First-principles data

Task: estimate the r²SCAN result for La₂Pt₃As in Fmmm, #69.
Answer: average interband contribution to Im(ε) in the 800–2500 nm range 35

Task: estimate the r²SCAN result for LaMgCu₁₇ in R3m, #160.
Answer: Mg quadrupolar coupling constant CQ (absolute value) 0.721 MHz and highest ν_NQR(Mg) 0.216 MHz

Q: What does r²SCAN give for Y2ScCSb in P4/mmm?
A: The D(EF) with spin-orbit interaction is 0.65 per eV per atom.

Task: estimate the r²SCAN result for LaPd₂Si in Pnma, #62.
Answer: imaginary part of the interband dielectric function at 3 eV 13 and imaginary part of the interband dielectric function at 5 eV 7.9

Q: What does r²SCAN give for LaNi₃Ga₂ in P6/mmm, #191?
A: The Bader volume averaged over La sites is 20.6 Å^3, the Bader volume averaged over Ni sites is 14.2 Å^3 and the Bader volume averaged over Ga sites is 15.0 Å^3.

Task: estimate the r²SCAN+rVV10 result for Rb2AgCrS4 in Fddd.
Answer: NN Cr–S separation 2.15 angstrom, NN Ag–S separation 2.50 angstrom and NN Rb–S separation 3.33 angstrom

Task: estimate the r²SCAN result for Mg₆AgSn₅ in Cmmm, #65.
Answer: imaginary part of the interband dielectric function at 3 eV 11 and imaginary part of the interband dielectric function at 5 eV 2.4

Q: What does r²SCAN give for MgRhCuAu in F-43m, #216?
A: The D(EF) with spin-orbit interaction is 0.23 per eV per atom.

Q: What does r²SCAN give for La₂ScMgO in P4/mmm, #123?
A: The modulus of elasticity in shear is 34.6 GPa, the modulus of elasticity is 86.3 GPa, the Poisson coefficient is 0.25, the density is 4.95 g/cm3, the K is 51.2 GPa and the universal anisotropy index A^U is 1.3.

Task: estimate the r²SCAN result for U2Mn12P7 in P-6.
Answer: Drude plasma frequency 1.26 eV, RMS Fermi velocity 1.07 ×10⁵ m/s, product of resistivity and mean free path 38.9 ×10⁻¹⁶ Ω m², lowest plasma frequency ωp 0.81 eV, maximum plasma energy ħω_p 1.87 eV and ρλ product along the best axis 19.2 ×10⁻¹⁶ Ω m²

Task: estimate the r²SCAN result for LaIr₂GaSn in P4/nmm, #129.
Answer: Vzz at the La nucleus 0.88 ×10²¹ V/m², η of the EFG at La 0.00, La quadrupolar coupling constant CQ (absolute value) 4.38 MHz, highest ν_NQR(La) 0.938 MHz, Vzz at the Ga nucleus -0.55 ×10²¹ V/m² and η of the EFG at Ga 0.00

Task: estimate the r²SCAN result for Ba6MgPd in Amm2.
Answer: Pd quadrupolar coupling constant CQ (absolute value) 135 MHz and highest ν_NQR(Pd) 40.3 MHz